Computed values

compound  space group  system  functional  remark  result
TiSi  Cmmm  -1% biaxial strain in the (010) plane  GGA-PBEsol  -  longest distance from Si to its first shell of neighbours 2.808 Å; strain normal to the (010) plane 1.405 %
AuSn₃  I4/mmm, no. 139  -  LDA  doubtful  mean Fermi velocity 10.07 10⁵ m/s